r2SCAN+rVV10 gives beta-dizirconium oxide phosphate a shear modulus G of 66 GPa and a modulus of elasticity in tension of 174 GPa. r2SCAN+U gives BaNi4O8 (#2) a shear modulus G of 42 GPa and a modulus of elasticity in tension of 110 GPa.